First-principles data

ordered Hg₀.₈Zn₀.₂S (I4̄m2) by SevenNet-0+D3(BJ) (machine-learned potential) → bulk modulus 57 GPa